Computed values

a-C-N-Si (31 at.% N and 23 at.% Si, balance C, density 2.787 g/cm³)
functional: r2SCAN+rVV10
remark: a learned potential made the glass
Young's modulus: 271 GPa
mean coordination number (MCN): 3.29
average nearest-neighbor bond length: 1.621 Å
E_form: -0.195 eV per atom
p: 1.6 GPa

a-Se0.35Te0.29Sb0.25Ge0.11
functional: r2SCAN with HSE06's shift
remark: a learned potential made the glass
refractive index at 1550 nm: 3.503

Si–C–H glass (38 at.% Si, 27 at.% C and 35 at.% H, 2.361 g/cc)
functional: r2SCAN+rVV10
remark: a learned potential made the glass
Young's modulus: 152 GPa
average nearest-neighbor bond length: 1.956 Å
E_form: 0.0768 eV per atom
p: 3.2 GPa

a-Te0.79Ga0.21
functional: r2SCAN with HSE06's shift
remark: a learned potential made the glass
refractive index at 1550 nm: 4.154

a-Si-Te (50 at.% Te, balance Si)
functional: r2SCAN
remark: a learned potential made the glass
dielectric constant κ (static): 12.2

a-Si0.56B0.34P0.1O1.88
functional: r2SCAN with HSE06's shift
remark: a learned potential made the glass
theoretical Tauc band gap: 8.25 eV
refractive index at 633 nm: 1.445

amorphous Si50K28P16B6 oxide
functional: r2SCAN with HSE06's shift
remark: a learned potential made the glass
theoretical Tauc band gap: 6.69 eV
refractive index at 633 nm: 1.479

a-Ta0.57Ti0.28W0.15O2.43
functional: r2SCAN with HSE06's shift
remark: a learned potential made the glass
theoretical Tauc band gap: 4.25 eV
refractive index at 633 nm: 2.127

a-Hf0.78Lu0.22Ox
functional: r2SCAN+rVV10
remark: a learned potential made the glass
gravimetric density: 9.381 g/cc
Young's modulus: 135 GPa
⟨CN_cation⟩: 6.33
average nearest-neighbor bond length: 2.134 Å
E_form: -3.74 eV per atom

a-Te0.33Se0.27Ge0.25Ga0.15
functional: r2SCAN+rVV10
remark: a learned potential made the glass
gravimetric density: 5.071 g/cc
Young's modulus: 25.8 GPa
mean coordination number (MCN): 2.93
average nearest-neighbor bond length: 2.574 Å
E_form: -0.198 eV per atom

amorphous hafnium aluminum oxynitride (Hf0.88Al0.12O0.776N0.776)
functional: r2SCAN with HSE06's shift
remark: a learned potential made the glass
theoretical Tauc band gap: 3.35 eV
refractive index at 633 nm: 2.429

a-Te0.599Ge0.27Se0.131
functional: HSE06
remark: a learned potential made the glass
theoretical bandgap without tail states: 1.32 eV